formula	symmetry	case	functional	remark	result
In2Ga2Al3N7	R3m	Si substituting for Al (site 2 of 3), 11.1% Si	r2SCAN meta-GGA	-	cell length a 3.223 Å; lattice constant c 56.38 Å; average nearest-neighbor distance at the 4-coordinate dopant site 1.810 Å; per-atom volume change ΔV/V0 -0.207 %
FeCoNi₂ intermetallic	P3̄m1, trigonal	neutral Fe-on-Co antisite defect (Fe_Co), 36-atom supercell, referenced to the pure elements	DFT (PBEsol)	-	formation energy -0.1 eV
Hf2CuGa	Fm-3m	(110) surface, 6.9 Å film	DFT (PBEsol)	-	vacuum work function 4.3 eV
Mg₂ZnO₃ (magnesium zinc oxide)	Cmmm, orthorhombic	(010)-oriented surface, film thickness 12.7 Å	N12-SX	-	theoretical minimum direct energy gap 4.676 eV
Sc₂AgGa₂ intermetallic	P4/mbm, tetragonal	neutral H at an interstitial site (Hᵢ), supercell of 30 atoms	DFT-LDA	-	mean density of states in a window of roughly ±0.4 eV centred on EF 0.602 states/eV per atom
MnNi₂Al₃ intermetallic	P4/mmm, tetragonal	-	DFT-LDA	-	mean density of states in a window of roughly ±0.4 eV centred on EF 0.485 states/eV per atom; spin polarization near the Fermi level -4.27 %; maximum local spin moment 2.670 Bohr magnetons
Ca₂Ge₃O₈	C2/m, monoclinic	(110)-oriented surface, film thickness 15.4 Å	HSE06 hybrid DFT	-	theoretical minimum direct energy gap 4.896 eV
Rh₂Si (rhodium silicide)	Pnma, orthorhombic	(001)-oriented surface, film thickness 11.1 Å	SCAN+rVV10	doubtful: it includes the strain energy of another functional's geometry	surface energy 2.7 J/m2